Computed values

Task: estimate the HISS+SOC result for KTlSe3(110) surface (space group Cmc2_1) (6.0 Å film).
Answer: computed direct band gap 2.607 eV

Task: estimate the rVV10 result for a freestanding sheet of Mo2STe3 (space group C2/m) (1 layer).
Answer: energy of cleavage 0.45 J/m²